DFT results

| compound | symmetry | case | method | result |
|---|---|---|---|---|
| tetragonal Ni2MoO5 | I4_1/amd, #141 | - | r2SCAN | formation energy -1.55 eV/atom |
| orthorhombic CoSnF4 | Pna2_1, #33 | - | r²SCAN+U+rVV10 | formation energy -2.36 eV/atom |
| Zr8MnRu3O2 | R-3m | double counting: fixed, bands: r2scan, kelvin: 600 | r²SCAN+DMFT at 600 K with a fixed double counting | magnetic-ion share of the DMFT DOS at the gap edge where that share is smaller (0 if gapless or if a wide band sets the gap) 0.00 % |
| triclinic Cu4AuPO4 | P-1, #2 | - | r²SCAN+rVV10 | max. atomic moment 0.43 Bohr magnetons; Js 0.00 T; abs(P(EF)) 0.00 %; E(lowest non-FM order) − E(FM) -5 meV per magnetic atom |
| tetragonal Mn3CoPd2(102) surface | P4/mmm, #123 | - | r2SCAN | WF 4.10 eV |
| rhombohedral Si3BN5 | R-3, #148 | - | r2SCAN | magnetization M 0.00 μB/atom |
| hexagonal Li3In3Sn5 | P6_3mc, #186 | - | r²SCAN+rVV10 | ρ 5.46 g/cm^3; formation energy ΔEcp relative to the most competing phases 37 meV atom⁻¹; E_coh 2.92 eV/atom; total DOS at the Fermi energy 0.07 per eV per atom |
| ZrTi2Si | I4/mmm | - | r2SCAN | formation energy -0.51 eV/atom |
| trigonal CaMn2F6 | P-3m1, #164 | - | r²SCAN+U | ρ 4.00 g/cm^3 |
| orthorhombic ScGaHfO5 | Pnnm, #58 | - | r2SCAN | average volume per atom 14.6 Å^3/atom |
| hexagonal Ti4GeN3(10-11) surface | P6_3/mmc, #194 | - | r2SCAN | γ_surf 1.84 J m-2 |
| orthorhombic Sn4C | Pmma, #51 | - | r2SCAN | average volume per atom 25.6 Å^3/atom |
| Ti9In3O2 | C2/m | - | PBEsol+DMFT at 600 K with a fixed double counting, paramagnetic | DMFT gap in the paramagnetic phase 0.0 eV; DMFT mass enhancement 1/Z 1.44; DMFT Sommerfeld coefficient Cel/T per formula unit 46.2 mJ/(mol K²); instantaneous local moment (DFT+DMFT) 1.67 Bohr magnetons; DMFT local moment m_loc on long timescales 0.42 Bohr magnetons |
| cubic HfTaIr6 | Fm-3m, #225 | - | the RPA on formation and cohesion (on r²SCAN's orbitals) | energy of formation from the elements within the RPA -0.80 eV/atom; cohesive energy in the random-phase approximation 8.04 eV/atom |
| PdPt7 | Fm-3m | - | r2SCAN | ρ 20.08 g/cm^3; formation energy ΔEcp relative to the most competing phases -3 meV atom⁻¹; E_coh 5.50 eV/atom |
| monoclinic BiTiSiO5 | P2_1/c, #14 | - | r²SCAN+U+rVV10 | ρ 5.85 g/cm^3; formation energy ΔEcp relative to the most competing phases 101 meV atom⁻¹ |